Simulation summary

DFT (PBEsol) gives Ti5Au (space group P4/mmm) a crystal density of 7.281 g/cm3, an average nearest-neighbor distance ⟨d_NN⟩ of 2.831 Å, an a of 2.903 Å, a unit cell dimension c of 11.81 Å and a mean distance d_avg of the 8 nearest atoms from the Au site of 2.841 Å.